[hybrid DFT (HSE06)] BaZrPt (P4/nmm): min. optical phonon freq. at Γ (imag. as negative) = 47.60 1/cm